Relaxed structures from a DFT study of a free-standing (10-10) film of 6 cation layers cut from wurtzite (P63mc) ZnO; 2×1 cell, bare, doped with 1 Mg for Zn per 34 Å² cell

They can include metastable forms, forms that only their symmetry keeps from distorting, and reference structures, such as a clean host or a free molecule. Many lattices were held, and may come from another functional. Learned potentials proposed many of the starting structures, and made any amorphous part.

A film (1 Mg, 24 O and 23 Zn atoms), relaxed in r2SCAN+rVV10:
48
Lattice="6.4613 0 0 0 5.2 0 0 0 28.9" pbc="T T F"
O 3.217 1.987 7.007
O 6.448 1.987 7.007
Zn 3.217 0.173 7.342
Zn 6.448 0.173 7.342
Zn 1.602 2.586 7.83
Zn 4.832 2.586 7.83
O 1.602 4.554 7.961
O 4.833 4.554 7.961
O 1.605 1.957 9.78
O 4.836 1.957 9.78
Zn 1.605 5.196 9.872
Zn 4.835 5.196 9.871
Zn 3.22 2.568 10.701
Zn 6.451 2.568 10.701
O 3.22 4.547 10.754
O 6.45 4.547 10.754
O 3.223 1.955 12.584
O 6.453 1.955 12.584
Zn 3.224 5.183 12.623
Zn 6.453 5.183 12.623
Zn 1.607 2.579 13.513
Zn 4.838 2.579 13.515
O 1.608 4.554 13.543
O 4.838 4.554 13.546
O 1.608 1.957 15.382
O 4.838 1.956 15.384
Zn 1.608 5.182 15.41
Zn 4.839 5.181 15.414
Zn 3.222 2.587 16.305
Zn 6.454 2.587 16.305
O 3.222 4.56 16.342
O 6.456 4.56 16.342
O 3.217 1.959 18.175
O 6.456 1.959 18.175
Zn 3.222 5.177 18.222
Zn 6.452 5.177 18.222
Zn 1.606 2.625 19.058
Zn 4.837 2.603 19.059
O 4.837 4.564 19.139
O 1.607 4.584 19.163
O 1.606 1.962 20.966
O 4.836 1.951 20.965
Mg 1.607 0.017 21.07
Zn 4.836 5.178 21.114
Zn 3.228 2.779 21.587
Zn 6.445 2.779 21.587
O 0.006 4.59 21.891
O 3.207 4.59 21.893

A film (1 Mg, 24 O and 23 Zn atoms), relaxed in r2SCAN+rVV10:
48
Lattice="6.4613 0 0 0 5.2 0 0 0 28.9" pbc="T T F"
O 3.222 1.983 6.987
O 6.452 1.983 6.987
Zn 3.222 0.17 7.319
Zn 6.452 0.17 7.319
Zn 1.606 2.583 7.81
Zn 4.837 2.583 7.81
O 1.607 4.551 7.94
O 4.837 4.551 7.94
O 1.608 1.955 9.761
O 4.839 1.955 9.761
Zn 1.608 5.194 9.85
Zn 4.838 5.194 9.85
Zn 3.223 2.566 10.684
Zn 6.454 2.566 10.684
O 3.223 4.546 10.736
O 6.454 4.546 10.735
O 3.226 1.955 12.568
O 6.457 1.955 12.567
Zn 3.225 5.183 12.605
Zn 6.456 5.183 12.604
Zn 1.611 2.578 13.498
Zn 4.841 2.578 13.498
O 1.61 4.554 13.527
O 4.841 4.554 13.527
O 1.61 1.953 15.368
O 4.843 1.953 15.368
Zn 1.608 5.175 15.396
Zn 4.844 5.175 15.396
Zn 3.227 2.579 16.292
Zn 6.457 2.587 16.292
O 3.226 4.553 16.328
O 6.457 4.559 16.34
O 3.228 1.937 18.16
O 6.458 1.933 18.161
Zn 3.227 5.151 18.224
Mg 6.458 5.168 18.207
Zn 1.614 2.593 19.046
Zn 4.841 2.593 19.047
O 1.601 4.551 19.127
O 4.854 4.551 19.127
O 1.613 1.937 20.955
O 4.843 1.937 20.955
Zn 1.617 5.166 21.083
Zn 4.839 5.166 21.083
Zn 3.228 2.752 21.579
Zn 6.459 2.753 21.579
O 3.227 4.566 21.913
O 6.458 4.568 21.903

A film (1 Mg, 24 O and 23 Zn atoms), relaxed in r2SCAN+rVV10:
48
Lattice="6.4613 0 0 0 5.2 0 0 0 28.9" pbc="T T F"
O 3.228 1.999 6.989
O 6.459 1.999 6.988
Zn 3.228 0.186 7.325
Zn 6.459 0.186 7.325
Zn 1.613 2.6 7.811
Zn 4.843 2.6 7.81
O 1.613 4.567 7.945
O 4.843 4.567 7.944
O 1.613 1.97 9.763
O 4.844 1.97 9.762
Zn 1.613 0.01 9.856
Zn 4.843 0.01 9.855
Zn 3.229 2.579 10.686
Zn 6.458 2.579 10.686
O 3.229 4.559 10.738
O 6.459 4.559 10.738
O 3.231 1.965 12.569
O 6.458 1.965 12.569
Zn 3.23 5.193 12.608
Zn 6.459 5.193 12.608
Zn 1.614 2.589 13.496
Zn 4.844 2.589 13.503
O 1.614 4.564 13.528
O 4.844 4.564 13.531
O 1.613 1.962 15.364
O 4.844 1.964 15.373
Zn 1.613 5.187 15.397
Zn 4.844 5.188 15.401
Zn 0.004 2.588 16.294
Zn 3.222 2.588 16.294
O 3.227 4.563 16.328
O 6.46 4.563 16.328
O 3.234 1.961 18.166
O 6.451 1.961 18.166
Zn 3.226 5.179 18.211
Zn 6.46 5.18 18.211
Zn 1.612 2.595 19.04
Mg 4.843 2.594 19.049
O 1.612 4.562 19.138
O 4.843 4.552 19.127
O 4.841 1.977 20.937
O 1.61 1.961 20.967
Zn 4.841 0 21.073
Zn 1.61 5.188 21.088
Zn 3.226 2.777 21.595
Zn 6.456 2.777 21.595
O 3.23 4.596 21.912
O 6.452 4.595 21.912

A film (1 Mg, 24 O and 23 Zn atoms), relaxed in r2SCAN+rVV10:
48
Lattice="6.4613 0 0 0 5.2 0 0 0 28.9" pbc="T T F"
O 3.219 1.972 6.988
O 6.449 1.972 6.988
Zn 3.219 0.159 7.321
Zn 6.449 0.159 7.321
Zn 1.603 2.574 7.81
Zn 4.834 2.574 7.81
O 1.603 4.541 7.941
O 4.834 4.541 7.942
O 1.604 1.943 9.761
O 4.835 1.943 9.762
Zn 1.603 5.182 9.853
Zn 4.834 5.182 9.853
Zn 3.219 2.55 10.686
Zn 6.45 2.55 10.686
O 3.219 4.532 10.737
O 6.45 4.532 10.737
O 3.219 1.942 12.57
O 6.452 1.942 12.57
Zn 3.217 5.167 12.604
Zn 6.452 5.167 12.605
Zn 1.605 2.575 13.501
Zn 4.835 2.564 13.501
O 1.604 4.549 13.54
O 4.835 4.542 13.532
O 1.605 1.931 15.37
O 4.835 1.936 15.371
Mg 1.605 5.166 15.397
Zn 4.835 5.156 15.412
Zn 3.22 2.572 16.294
Zn 6.45 2.572 16.294
O 0.001 4.543 16.324
O 3.209 4.543 16.324
O 3.218 1.92 18.161
O 6.448 1.92 18.161
Zn 3.222 5.136 18.212
Zn 6.445 5.136 18.212
Zn 1.602 2.569 19.048
Zn 4.833 2.567 19.048
O 1.603 4.53 19.136
O 4.834 4.528 19.139
O 1.6 1.921 20.957
O 4.831 1.921 20.958
Zn 1.601 5.153 21.088
Zn 4.832 5.153 21.091
Zn 3.215 2.738 21.579
Zn 6.446 2.738 21.579
O 3.216 4.552 21.911
O 6.447 4.552 21.912
